Crystal; System; Method; Energy of zero-point vibrations [eV]
gaseous ZnCl2(PMe3); name: dichloro(trimethylphosphine)zinc; ωB97X-D3(BJ); 3.200